Computed values

* orthorhombic Hf₃SnO₈ in Pmm2, no. 25, uniaxial [100] strain of +1%: PET-OMAD-S (machine-learned potential) strain energy 0.664 meV per atom, uniaxial stress (tension positive) 1.903 GPa
* cubic aluminum arsenide, shear strain of +6.75% between the [110] and [001] directions: RPBE strain energy 17.14 meV per atom, shearing stress 3.369 GPa
* hexagonal WS₂ (tungsten disulfide) in P6₃/mmc, no. 194, uniaxial [112̄0] strain of +1%: r²SCAN (remark: doubtful: it includes the strain energy of another functional's geometry) strain energy -1.262 meV per atom
* trigonal InGa₅P₅As in P3m1, no. 156, uniaxial [0001] strain of -1%: revPBE strain energy 0.972 meV per atom, uniaxial stress (tension positive) -1.317 GPa
* monoclinic Zn₂InAl₃O₈ in Cm, no. 8, -4.5% biaxial strain in (100), no Poisson relaxation: PBE strain energy 64.64 meV per atom, average in-plane stress (σ_xx + σ_yy)/2 (tensile > 0) -23.23 GPa
* Li2SbNbO6 in R-3, +1.5% uniaxial strain along [0001]: MACE-MPA-0 (machine-learned potential) strain energy 1.467 meV per atom, uniaxial stress (tension positive) 2.844 GPa
* monoclinic InCu₇O₄ in P2/m, no. 10, uniaxial [001] strain of +3%: PBE strain energy 1.617 meV per atom, uniaxial stress (tension positive) 1.265 GPa
* rocksalt chromium nitride in Fm3̄m, no. 225, uniaxial [111] strain of -3%: PBE (remark: not the ground state; doubtful) strain energy 5.741 meV per atom